DFT results

r2SCAN+rVV10 predicts that the band of the rock of SnH3 bonded to Ge (2 modes per cell) at the reacting site after the step SnH4(g) → SnH3* + H* (at the two atoms of one dimer (bare Ge and bare Ge)) on H/Si(001)-(2×1) (fully covered apart from the reacting sites) (2.4 nm² cell) (remark: the product may have lower forms) has an intensity-weighted ⟨ν̃_harm⟩ of 378 cm^-1 and a harmonic freq. (deuterated, H → D) of 278 cm^-1.

rev-vdW-DF2 predicts that the band of the bend of OH bonded to Si (the highest in wavenumber of 3 such; one mode per cell) at the reacting site before the step O-H* + Si(nPr)(OMe)3 → O-Si(nPr)(OMe)2* + MeOH on amorphous SiO2 slab bearing 4.1 OH per square nanometer of surface (1.5 nm² cell) (remark: such values missed their lab check in r2SCAN+rVV10; one small patch, and a learned potential made the glass) has a vibrational frequency in the harmonic approximation of 1121 cm^-1.